DFT results

- 3C-silicon carbide (#216), silicon vacancy defect adjacent to an interstitial hydrogen atom, 3C structure, net charge -1, electron spin 1, approximate point group C3v: r2SCAN on HSE06 geometries net spin magnetization summed over all C sites 1.91 electrons, net spin magnetization summed over all H sites 0.03 electrons, net spin magnetization summed over all Si sites 0.06 electrons